CaAu4Ga2 [I4/mmm, #139]
functional: r2SCAN meta-GGA
Ca 3d contribution to N(E_F) in states per eV per Ca atom: 0.27
Au 5d contribution to N(E_F) in states per eV per Au atom: 0.077
Ga 4s contribution to N(E_F) in states per eV per Ga atom: 0.073
Ga 4p contribution to N(E_F) in states per eV per Ga atom: 0.35

AgSnTeSe [R-3m]
functional: r2SCAN+rVV10
Ag 4d contribution to N(E_F) in states per eV per Ag atom: 0.057
Sn 5s contribution to N(E_F) in states per eV per Sn atom: 0.25
Sn 5p contribution to N(E_F) in states per eV per Sn atom: 0.087
Te 5s contribution to N(E_F) in states per eV per Te atom: 0.005
Te 5p contribution to N(E_F) in states per eV per Te atom: 0.36
Se 4p contribution to N(E_F) in states per eV per Se atom: 0.30